DFT (r2SCAN) run on In4TeSeS2, freestanding sheet, uniaxial strain ε_yy = +2%, y in-plane and ⊥ shortest lattice vector (remark: doubtful) finished: ionization energy = 6.1 eV
LDA+SOC run on PtSSe, sheet (remark: doubtful) finished: ionization energy = 6.4 eV
hybrid DFT (HSE06) run on SnPtTe4, sheet finished: ionization energy = 5.2 eV
DFT (r2SCAN) run on antimony telluride (Sb2Te3), freestanding sheet finished: ionization energy = 5.1 eV
DFT (PBE) run on tin disulfide (SnS2), freestanding sheet, uniaxial strain ε_xx = +1.6%, x ∥ shortest lattice vector finished: ionization energy = 6.8 eV
rSCAN run on ZnCdBr4, freestanding sheet, at the lattice parameters of CdZnCl4 finished: ionization energy = 7.1 eV
DFT (PBE) run on Sn3GeSSe7, freestanding sheet, +1% in-plane biaxial strain (remark: doubtful) finished: ionization energy = 6.1 eV
DFT (PBEsol) run on Bi3Sb3SeS2Te6, freestanding sheet, +0.8% in-plane biaxial strain (remark: doubtful) finished: ionization energy = 5.1 eV
HSE06@PBE run on WMoS2Te2, sheet, +3% biaxial strain in its plane finished: ionization energy = 5.3 eV
DFT (PBEsol) run on W3MoSe8, freestanding sheet finished: ionization energy = 5.2 eV
DFT (PBE) run on tungsten ditelluride (WTe2), freestanding sheet, +2% in-plane biaxial strain finished: ionization energy = 4.2 eV
DFT (PBE) run on boron antimonide (BSb), freestanding sheet, +2.4% in-plane biaxial strain finished: ionization energy = 4.6 eV
DFT (PBEsol) run on LiBiBr4, sheet, +1% biaxial strain in its plane finished: ionization energy = 7.0 eV
DFT (LDA) run on GeBiSbTe4, freestanding sheet (remark: doubtful) finished: ionization energy = 4.5 eV
DFT (PBE) run on GaAlIn4Se6, freestanding sheet (remark: doubtful) finished: ionization energy = 6.0 eV
DFT (r2SCAN) run on Sn3SSe3Te2, freestanding sheet (remark: doubtful) finished: ionization energy = 5.8 eV
DFT (r2SCAN) run on ScTeCl, freestanding sheet, at the lattice parameters of GaTeCl finished: ionization energy = 7.5 eV
HSE06@PBE run on HfSSe, freestanding sheet finished: ionization energy = 6.3 eV
hybrid DFT (HSE06) run on MoSeTe, freestanding sheet finished: ionization energy = 5.4 eV
SCAN run on Sb4S3SeTe2, freestanding sheet, uniaxial strain ε_xx = +2%, x ∥ shortest lattice vector (remark: doubtful) finished: ionization energy = 5.4 eV
DFT (PBEsol) run on MoWSe4, freestanding sheet finished: ionization energy = 5.3 eV
DFT (PBE) run on WSeTe, freestanding sheet (remark: doubtful) finished: ionization energy = 5.3 eV
DFT (r2SCAN) run on ZrPI, sheet, +3% biaxial strain in its plane (remark: doubtful) finished: ionization energy = 6.8 eV
HSE06@PBE run on SnO, sheet finished: ionization energy = 6.0 eV
HSE06@PBE run on GaIn3Se4, freestanding sheet, +2% in-plane biaxial strain finished: ionization energy = 6.3 eV
PBE+D3(BJ) run on gallium telluride (GaTe), freestanding sheet finished: ionization energy = 5.3 eV
PBE0@PBE run on Mo2WS4TeSe, freestanding sheet (remark: doubtful) finished: ionization energy = 5.8 eV
HSE06@PBE run on Sb2Se2Te, freestanding sheet, uniaxial strain ε_yy = +1.5%, y in-plane and ⊥ shortest lattice vector finished: ionization energy = 5.7 eV
BLYP run on TiSTe, freestanding sheet, uniaxial strain ε_xx = +3%, x ∥ shortest lattice vector (remark: doubtful) finished: ionization energy = 4.7 eV
DFT (PBE) run on GaInSe2, freestanding sheet (remark: doubtful) finished: ionization energy = 6.0 eV
DFT (PBE) run on MoS2, sheet, +1.5% uniaxial strain in its plane, at right angles to a shortest lattice vector finished: ionization energy = 5.9 eV
HSE03 run on tin diselenide (SnSe2), freestanding sheet finished: ionization energy = 6.4 eV